Calculations on LaNiO₃ (No. 74) with r2SCAN meta-GGA yield a unit cell dimension a of 5.380 angstrom, a b lattice parameter of 7.571 angstrom, a unit-cell edge length c of 5.462 angstrom, a ρ_calc of 7.333 g/cm^3 and an average nearest-neighbor distance of 2.026 angstrom. Experimentally, LaNiO3 (rhombohedral, R-3c) has a density of 7.219 g/cm³.

Calculations on Ni₃AgCuGa₃ (No. 25) (+0.75% equibiaxial strain in (100)) with r2SCAN meta-GGA yield a unit cell dimension a of 2.713 angstrom, a b lattice parameter of 7.418 angstrom, a unit-cell edge length c of 5.203 angstrom, a ρ_calc of 8.829 g/cm^3, an average nearest-neighbor distance of 2.462 angstrom and a shortest Ga–X distance (X in the first shell) of 2.436 angstrom.

Calculations on Pb3Be3S2Se4 (Cm) (-1.5% uniaxial strain along [010]) with r2SCAN meta-GGA yield a unit cell dimension a of 15.27 angstrom, a b lattice parameter of 3.782 angstrom, a unit-cell edge length c of 10.37 angstrom, a ρ_calc of 5.707 g/cm^3, an average nearest-neighbor distance of 2.330 angstrom and a shortest Pb–X distance (X in the first shell) of 2.679 angstrom.

With r²SCAN+D3(BJ), we obtain for Sb₂STe₂ (No. 8) (at p = 4.5 GPa) a unit cell dimension a of 14.51 angstrom, a b lattice parameter of 4.037 angstrom, a unit-cell edge length c of 9.057 angstrom, a ρ_calc of 6.666 g/cm^3, an average nearest-neighbor distance of 2.712 angstrom and a shortest Te–X distance (X in the first shell) of 2.799 angstrom.

With r2SCAN meta-GGA, we obtain for MoAsP (No. 29) a unit cell dimension a of 11.46 angstrom, a b lattice parameter of 6.482 angstrom, a unit-cell edge length c of 5.143 angstrom, a ρ_calc of 7.017 g/cm^3, an average nearest-neighbor distance of 2.346 angstrom and a shortest P–X distance (X in the first shell) of 2.192 angstrom.

With r²SCAN+D3(BJ), we obtain for InSbSeTe₂ (No. 160) a unit cell dimension a of 4.185 angstrom, a unit-cell edge length c of 29.78 angstrom, a ρ_calc of 6.295 g/cm^3, an average nearest-neighbor distance of 2.920 angstrom, a shortest Te–X distance (X in the first shell) of 2.859 angstrom and a maximum first-shell bond length around tellurium of 2.963 angstrom.

Calculations on C14 NbCo₂ with r2SCAN meta-GGA yield a unit cell dimension a of 4.787 angstrom, a unit-cell edge length c of 7.892 angstrom, a ρ_calc of 8.940 g/cm^3 and an average nearest-neighbor distance of 2.515 angstrom.

Calculations on Zr₃Ru₂Pt (No. 123) (+1% equibiaxial strain in (001)) with r2SCAN meta-GGA yield a unit cell dimension a of 3.282 angstrom, a unit-cell edge length c of 9.968 angstrom, a ρ_calc of 10.38 g/cm^3, an average nearest-neighbor distance of 2.842 angstrom, a shortest Pt–X distance (X in the first shell) of 2.891 angstrom and a maximum first-shell bond length around platinum of 3.346 angstrom.

Calculations on LaTlSe₂ (No. 166) with r2SCAN meta-GGA yield a unit cell dimension a of 4.414 angstrom, a unit-cell edge length c of 23.01 angstrom, a ρ_calc of 6.431 g/cm^3 and an average nearest-neighbor distance of 3.111 angstrom.

With HSE06 hybrid DFT, we obtain for CsRb₂CdF₅ (No. 71) a unit cell dimension a of 4.439 angstrom, a b lattice parameter of 6.618 angstrom, a unit-cell edge length c of 13.19 angstrom, a ρ_calc of 4.383 g/cm^3, an average nearest-neighbor distance of 2.474 angstrom and a shortest Rb–X distance (X in the first shell) of 2.760 angstrom.

With r²SCAN+rVV10, we obtain for MnGeO₂ (No. 36) (-2% equibiaxial strain in (010)) a unit cell dimension a of 2.975 angstrom, a b lattice parameter of 15.07 angstrom, a unit-cell edge length c of 4.614 angstrom, a ρ_calc of 5.123 g/cm^3, an average nearest-neighbor distance of 1.920 angstrom and a shortest Ge–X distance (X in the first shell) of 1.885 angstrom.

With r2SCAN meta-GGA, we obtain for BaFePtO₆ (No. 163) (ferromagnetic (0001) planes stacked antiferromagnetically) a unit cell dimension a of 5.110 angstrom, a unit-cell edge length c of 11.46 angstrom, a ρ_calc of 6.207 g/cm^3 and an average nearest-neighbor distance of 1.955 angstrom.